First-principles data

| formula | case | theory | remark | result |
|---|---|---|---|---|
| aqueous reaction Si(OH)3-NH2 + OH⁻ (Si–N scission, SiN_x cluster model) | with 4 extra explicit water molecules and 1 M etchant, via an associative route | ωB97M-V/C-PCM//B3LYP-D4 | this method missed its lab check; ωB97M-V's Si-N barriers are far below those from measured etch rates | Δ‡G at 25 °C (greatest increase from the reactants or any preceding local minimum) 47.7 kJ/mol; log10 of the per-bond transition state theory rate in s⁻¹ at 25 °C in 1 M etchant 4.4 |
| Si-O cleavage by aqueous HF/CH3COOH in a Si(OH)3-OSiH3 cluster representing SiO2 | associative mechanism, not the lowest pathway located, 3 additional explicit waters, preformed etchant complex at 1 mol/L | ωB97M-V/SMD//B3LYP-D4 | this method missed its lab check | Δ‡G at 25 °C (greatest increase from the reactants or any preceding local minimum) 46.2 kJ/mol |
| NH3-promoted aqueous-phase hydrolysis of the Si-O linkage in the Si(OH)F2-OSiH3 cluster representing SiO2 | with 3 extra explicit water molecules and 1 M etchant, via an associative route | r²SCAN-D4/SMD//B3LYP-D4 | this method missed its lab check | Δ‡G at 25 °C (greatest increase from the reactants or any preceding local minimum) 52.2 kJ/mol; log10 of the per-bond transition state theory rate in s⁻¹ at 25 °C in 1 M etchant 3.6 |
| aqueous cleavage of the Si-O bond of Si(C2H5)(OH)2-OSiH3 (a cluster model of a low-k film or a silane's monolayer) by F⁻ | with 3 extra explicit water molecules and 1 M etchant, via an associative route | r²SCAN-D4/SMD//B3LYP-D4 | this method missed its lab check | Δ‡G at 25 °C (greatest increase from the reactants or any preceding local minimum) 61.4 kJ/mol; log10 of the per-bond transition state theory rate in s⁻¹ at 25 °C in 1 M etchant 2.0 |
| wet-etch step in which HF in water breaks the Si-O bond of Si(OH)3-OGe(OH)3 (cluster model of the oxide formed on SiGe) | with 3 extra explicit water molecules and 1 M etchant, via an associative route | PBE0-D3(BJ)/SMD//B3LYP-D4 | this method missed its lab check | Δ‡G at 25 °C (greatest increase from the reactants or any preceding local minimum) 48.8 kJ/mol; log10 of the per-bond transition state theory rate in s⁻¹ at 25 °C in 1 M etchant 4.2 |
| rupture of the Si–O bond of Si(OH)3-OB(OH)2 (a molecular model of borosilicate glass) by the OH⁻ anion in water | with 3 extra explicit water molecules and 1 M etchant, via an associative route | r²SCAN-D4/SMD//B3LYP-D4 | this method missed its lab check | Δ‡G at 25 °C (greatest increase from the reactants or any preceding local minimum) 57.0 kJ/mol; log10 of the per-bond transition state theory rate in s⁻¹ at 25 °C in 1 M etchant 2.8 |
| the aqueous cleavage of the Si-N bond of Si(NH2)2F-NHSiH3 (a cluster model of silicon nitride) by H3PO4 with H3O⁺ | 3 further explicit waters, etchant at 1 mol/L, its parts already together, an alternative to the lowest path found, associative path | PBE0-D3(BJ)/SMD//B3LYP-D4 | this method missed its lab check; ωB97M-V's Si-N barriers are far below those from measured etch rates | Δ‡G at 25 °C (greatest increase from the reactants or any preceding local minimum) 49.9 kJ/mol |
| aqueous cleavage of the Al-O bond of Al(OH)2(H2O)-OSi(OH)3 (a cluster model of a silicate of Al) by HO2⁻ (keeping its O-O bond) | microsolvated by 3 extra waters, 1 mol/L etchant, metal binds the entering ligand first | PBE0-D3(BJ)/SMD//B3LYP-D4 | this method missed its lab check; the metal has fewer neighbors than in many solids, so may react far more easily than its film; the metal may hold too few waters; ωB97M-V's barriers on metals are below measured ones; forms with a further bridge, which can be much lower, were left out | Δ‡G at 25 °C (greatest increase from the reactants or any preceding local minimum) 68.1 kJ/mol; log10 of the per-bond transition state theory rate in s⁻¹ at 25 °C in 1 M etchant 0.9 |